Simulation summary

Li$_{2}$Ag$_{2}$Al (space group No. 166)
functional: DFT-r2SCAN
density ρ: 5.43 g cm⁻³
energy relative to competing phases: 10 meV atom⁻¹
E$_{coh}$: 2.70 eV per atom
DOS(E$_{F}$): 0.34 per eV per atom

Na$_{3}$CrO$_{3}$F$_{3}$ (space group No. 1), spin-paired calculation
functional: r²SCAN+rVV10
density ρ: 2.67 g cm⁻³
E$_{coh}$: 4.22 eV per atom

Li5Al6H4 (space group R-3m)
functional: DFT-r2SCAN
density ρ: 1.88 g cm⁻³
energy relative to competing phases: 35 meV atom⁻¹
E$_{coh}$: 2.83 eV per atom
DOS(E$_{F}$): 0.16 per eV per atom

CuPt-ordered Ga$_{0.5}$Al$_{0.5}$As (space group No. 160)
functional: DFT-r2SCAN
density ρ: 4.48 g cm⁻³
energy relative to competing phases: 3 meV atom⁻¹
E$_{coh}$: 3.58 eV per atom

Tl$_{2}$Cu$_{2}$Se$_{3}$ (space group No. 139)
functional: DFT-r2SCAN
density ρ: 7.79 g cm⁻³
energy relative to competing phases: 47 meV atom⁻¹
E$_{coh}$: 3.08 eV per atom
DOS(E$_{F}$): 0.65 per eV per atom

ThNF (space group R-3m)
functional: r²SCAN+rVV10
density ρ: 9.44 g cm⁻³
energy relative to competing phases: -117 meV atom⁻¹
E$_{coh}$: 7.19 eV per atom

NaTl$_{2}$TaTe$_{4}$ (space group No. 121)
functional: r²SCAN+rVV10
density ρ: 6.84 g cm⁻³
energy relative to competing phases: 20 meV atom⁻¹
E$_{coh}$: 3.51 eV per atom

Na2LiTaS4 (space group I-42m)
functional: DFT-r2SCAN
density ρ: 3.49 g cm⁻³
E$_{coh}$: 4.25 eV per atom

Zr2PTe2 (space group R-3m)
functional: DFT-r2SCAN
density ρ: 5.97 g cm⁻³
energy relative to competing phases: -19 meV atom⁻¹
E$_{coh}$: 5.14 eV per atom
DOS(E$_{F}$): 0.33 per eV per atom

Ir$_{3}$Pd$_{3}$Pt$_{4}$H$_{2}$ (space group No. 166)
functional: DFT-r2SCAN
density ρ: 18.25 g cm⁻³
energy relative to competing phases: 36 meV atom⁻¹
E$_{coh}$: 5.10 eV per atom
DOS(E$_{F}$): 0.84 per eV per atom

ferroelectric KH$_{2}$AsO$_{4}$
functional: DFT-r2SCAN
density ρ: 2.86 g cm⁻³
energy relative to competing phases: -30 meV atom⁻¹
E$_{coh}$: 3.94 eV per atom
observed: KH2AsO4 (I-42d): density = 2.85 g/cm³

Cu$_{3}$Se$_{2}$S (space group No. 63)
functional: r²SCAN+rVV10
density ρ: 5.78 g cm⁻³
energy relative to competing phases: -19 meV atom⁻¹
E$_{coh}$: 3.71 eV per atom
DOS(E$_{F}$): 0.31 per eV per atom

LiAuI$_{2}$ (space group No. 121)
functional: r²SCAN+rVV10
density ρ: 5.77 g cm⁻³
E$_{coh}$: 2.75 eV per atom

TiTcSb (space group No. 139)
functional: DFT-r2SCAN
density ρ: 7.90 g cm⁻³
energy relative to competing phases: 16 meV atom⁻¹
E$_{coh}$: 4.94 eV per atom
DOS(E$_{F}$): 0.54 per eV per atom

RhAsO (space group No. 29)
functional: r²SCAN+rVV10
density ρ: 8.16 g cm⁻³
energy relative to competing phases: -61 meV atom⁻¹
E$_{coh}$: 4.89 eV per atom

β-DyH$_{2}$
functional: DFT-r2SCAN
density ρ: 7.86 g cm⁻³
DOS(E$_{F}$): 0.21 per eV per atom
observed: density = 7.76 g/cm³ (fluorite)